Computed values

crystal, symmetry, case, functional, result
Sb2 Ti1, No. 140, "cadmium substitutional on antimony (CdSb), 1 in every 16 substituted", PET-OMat-S (machine-learned potential), substitution energy 0.90 eV
S2 W1, -, atomically thin sheet, PBE, lattice constant a 3.186 Å; height between the outermost atoms 3.145 Å
Ag1 Au2 Sn1, No. 187, -, LDA, density of states within about 0.2 eV of the Fermi level 0.493 states/eV per atom
NaCuO2, C2/m, -, HSEsol, theoretical smallest direct gap 2.839 eV